β-trisilicon tetranitride, complex of a substitutional magnesium impurity at the silicon site and a substitutional hafnium impurity at the silicon site, charge 0, atom: N with 1 Si at 1.65 Å, 1 Hf at 1.87 Å and 1 Mg at 1.92 Å, 1.9 Å from the defect | HSE06 ΔSCF on r2SCAN geometries (remark: such values missed their lab check) | ΔEB(N 1s) relative to the same site in the perfect lattice -2.09 eV | N 1s binding energy minus its site-averaged value in the defect-free lattice -1.99 eV
bare Ir(111), N atom (bonded to 2 C and Ta; N-C 1.45 to 1.47 Å, N-Ta 2.06 Å) of intact adsorbed Ta(NMe2)5, coverage 0.98 per nm² | r2SCAN ΔSCF on r2SCAN+rVV10 geometries (remark: not checked against measurements; partly dissociated, with a bond stretched by over 18%) | core-level N 1s binding-energy shift (relative to N bonded to 2 C and Ta in gaseous Ta(NMe2)5, a mean over 5 such atoms, after adding the adsorbate-free surface's work function) 0.39 eV | initial-state part of the N 1s shift (relative to N bonded to 2 C and Ta in gaseous Ta(NMe2)5, a mean over 5 such atoms, after adding the adsorbate-free surface's work function) 2.40 eV | final-state (screening) part of the N 1s shift (relative to N bonded to 2 C and Ta in gaseous Ta(NMe2)5, a mean over 5 such atoms, after adding the adsorbate-free surface's work function) -2.01 eV